DFT results

compound  symmetry  case  theory  result
Lu1 Na1 S2  No. 166  -  DFT-r2SCAN  density 5.04 g cm⁻³; E_compound − E_competing phases -175 meV atom⁻¹; cohesion energy 4.93 eV atom⁻¹
Ga9 Mg3 Pd2  No. 71  -  r2SCAN+rVV10  density 6.43 g cm⁻³; cohesion energy 3.26 eV atom⁻¹; density of states at the Fermi level 0.224 per eV per atom
Ge5 Te7 (001) surface  No. 12  -  r2SCAN+rVV10  surface energy per unit area 0.22 J/m^2
ullmannite-type BiIrSe  -  temperature: 300  DFT-r2SCAN  c-axis lattice thermal conductivity at 300 K from the Boltzmann transport equation with r2SCAN 11.82 W/(m K)